First-principles data

Calculations on Cd2AsCl(11-20) surface (P3m1) (6.6-Å-thick slab) with WC yield an electron affinity of 4.31 eV.